Simulation summary

1. SrCa$_{2}$Zn$_{2}$Si$_{2}$ [#166], neutral zinc vacancy (V$_{\mathrm{Zn}}$), supercell of 28 atoms: r²SCAN+SOC N(E) within ~0.4 eV of E$_{F}$ 0.461 states/eV per atom
2. Zr$_{4}$NiGe [#97]: TM N(E) within ~0.4 eV of E$_{F}$ 1.127 states/eV per atom
3. CaYAuAg [#216], cadmium atom occupying a gold lattice site (Cd$_{\mathrm{Au}}$), site fraction 1/8: r²SCAN N(E) within ~0.4 eV of E$_{F}$ 0.644 states/eV per atom
4. HfTi3C2As2 [P3m1], W substituting for Ti (site 1 of 3), 1 in 12: r²SCAN+SOC N(E) within ~0.4 eV of E$_{F}$ 0.480 states/eV per atom
5. TaPd$_{6}$Al [#123], neutral tantalum vacancy (V$_{\mathrm{Ta}}$), supercell of 32 atoms: r²SCAN N(E) within ~0.4 eV of E$_{F}$ 0.548 states/eV per atom
6. FeAl6 [Cmcm], Ta substituting for Al (site 2 of 3), 1 in 24: MS-B86bl N(E) within ~0.4 eV of E$_{F}$ 0.348 states/eV per atom
7. Ti6Sn2O [P-3m1], neutral O interstitial, 27-atom cell: r²SCAN N(E) within ~0.4 eV of E$_{F}$ 0.776 states/eV per atom
8. Hf3VS8 [P2/m]: r²SCAN N(E) within ~0.4 eV of E$_{F}$ 0.239 states/eV per atom, spin polarization P close to the Fermi level 73.85 %, largest atomic spin magnetic moment 1.229 μB
9. Ni$_{2}$AgTe$_{3}$ [#164], sulfur atom occupying a tellurium lattice site (S$_{\mathrm{Te}}$), site fraction 1/18: r²SCAN N(E) within ~0.4 eV of E$_{F}$ 0.304 states/eV per atom
10. MoCr$_{2}$ [#227], tungsten atom occupying a chromium lattice site (W$_{\mathrm{Cr}}$), site fraction 1/16: GGA-PBEsol N(E) within ~0.4 eV of E$_{F}$ 1.308 states/eV per atom
11. Sc$_{2}$ZrS$_{3}$ [#194]: r²SCAN N(E) within ~0.4 eV of E$_{F}$ 0.440 states/eV per atom
12. Ti$_{3}$Rh$_{2}$Pt$_{2}$ [#12], aluminum atom occupying a platinum lattice site (Al$_{\mathrm{Pt}}$), site fraction 1/8: HISS N(E) within ~0.4 eV of E$_{F}$ 0.423 states/eV per atom
13. MgLa$_{2}$Ni$_{4}$Sb$_{3}$ [#115]: TM N(E) within ~0.4 eV of E$_{F}$ 0.587 states/eV per atom
14. Y$_{8}$SiTe$_{3}$Se$_{3}$ [#166]: GGA-PBEsol N(E) within ~0.4 eV of E$_{F}$ 0.458 states/eV per atom
15. Y$_{3}$RhPd$_{2}$InSn$_{2}$ [#8]: r²SCAN N(E) within ~0.4 eV of E$_{F}$ 0.493 states/eV per atom
16. Hf$_{3}$CrAl$_{3}$Ge$_{2}$ [#157], neutral hafnium vacancy (V$_{\mathrm{Hf}}$), supercell of 27 atoms: AM05 N(E) within ~0.4 eV of E$_{F}$ 0.504 states/eV per atom, spin polarization P close to the Fermi level -22.51 %, net spin magnetization integrated over the cell 3.071 μB, largest atomic spin magnetic moment 1.989 μB